Simulation summary

According to rev-vdW-DF2, SiCl2F2 adsorbate on Ni-terminated δ-Ni2Si(100) (lattice axes b < a < c) has a ΔZPE of adsorption of 0.02 eV, a Bader net charge Q_ads of 0.00 e, a ΔΦ (after minus before adsorption) at one adsorbate per 1.05 nm² of -0.58 eV and a highest harmonic wavenumber of the adsorbate of 959 cm⁻¹.

At the r2SCAN level, cubic molybdenum (Mo) (Im-3m) (fully relaxed (110)[001] shear deformation) shows a strain perpendicular to the slip plane at a shear strain of 1.4% of 0.0 %, a strain perpendicular to the slip plane at a shear strain of 3.5% of 0.1 %, a strain perpendicular to the slip plane at a shear strain of 7% of 0.5 %, a strain perpendicular to the slip plane at a shear strain of 10.5% of 1.1 %, a strain perpendicular to the slip plane at a shear strain of 14% of 1.9 % and a strain perpendicular to the slip plane at a shear strain of 17.5% of 3.0 %.

According to PBEsol, S substituting for Sc at the coincidence interface of Al3Sc(111) with Si-terminated 3C-SiC(111) (one solute per 1.16 nm² of interface, lattice-matched at 4:13 surface cells with a 13.9° twist, mismatch strain of 4.1% and 4.1% taken up by SiC) (remark: not checked against measurements; an idealized interface, with no sites tried inside the SiC) has an E_seg at the most stable segregation site, relative to a substitutional site in bulk Al3Sc (negative if bound) of -2.25 eV.

At the r2SCAN level, wurtzite GaN doped with 16.7% Yb on the cation sites (cell and ions relaxed to zero stress, one Ga40Yb8N48 SQS cell, single ferroelectric domain) (remark: not checked against measurements) shows an elastic constant C11 of 296 GPa, an elastic constant C12 of 131 GPa, an elastic constant C13 of 112 GPa, an elastic constant C33 of 289 GPa and an elastic constant C44 of 80 GPa.